Simulation summary

According to harmonic transition-state theory on RPBE//rev-vdW-DF2, the reaction Ru(dmpd)2* → Ru(dmpd)* + dmpd* on Ru(0001) precovered with 7.5 NH per nm² (1.59 nm² cell, dmpd: 2,4-dimethylpentadienyl) (remark: the layer has a lower arrangement that the search missed; the saddle has no imaginary mode on a rigid slab; the saddle is mainly another motion than the bond's breaking; may be too fast, as any rise to the separated fragments isn't counted) has a log10 of the reactive sticking coefficient at 300 °C, neglecting site blocking by the layer of -44.3.